Calculated properties

Formula & Space group & Theory & Bulk modulus B$_{0}$ [GPa] \\
\hline
Pd$_{2}$Ge & Pnma, No. 62 & r²SCAN & 163 \\
MnIn$_{4}$SnS$_{8}$ & R3m, No. 160 & r²SCAN & 60 \\